Formula	Space group	Method	Remark	Excess enthalpy over a mechanical mixture of P3m1 HgCd2SSe2 and P3m1 HgCd2TeSe2 [meV per atom]
monoclinic Hg2Cd4TeSSe4	Cm	optB88-vdW	doubtful: it includes the strain energy of another functional's geometry	0.163